tetragonal LaWN2 (P4/mmm, #123)
functional: DFT (LDA)
remark: doubtful: it includes the strain energy of another functional's geometry
E_form: -1.35 eV/atom